Simulation summary

bilayer of TaMnTe3; r²SCAN+rVV10; normal stiffness 50.1 GPa/nm; interlayer shear stiffness 18.2 GPa/nm; vertical distance between the layers' facing surface atoms 2.32 Å
bilayer of VIrTe4; r²SCAN+rVV10; normal stiffness 72.5 GPa/nm; interlayer shear stiffness 23.6 GPa/nm; vertical distance between the layers' facing surface atoms 2.70 Å
bilayer antimony; r²SCAN+rVV10 (remark: this method failed a lab check: normal stiffness); normal stiffness 74.5 GPa/nm
bilayer of Ta2PtSe6; r²SCAN+rVV10; normal stiffness 61.3 GPa/nm; interlayer shear stiffness 23.0 GPa/nm; vertical distance between the layers' facing surface atoms 2.39 Å